Compound	Space group	System	Theory	Result
SiSn	P63mc	-	r2SCAN	elastic modulus C33 145.2 GPa; elastic modulus C44 34.05 GPa; Hill-averaged Poisson ratio 0.227; Vickers hardness (empirical model) 6.404 GPa; longitudinal wave speed cL in a polycrystal 5.175 km/s; transverse wave speed cT in a polycrystalline solid 3.074 km/s
NaScW₂O₈	P3̄m1, no. 164	on the lattice of NaAlW2O8	r2SCAN+rVV10	median optical transition energy 8.332 eV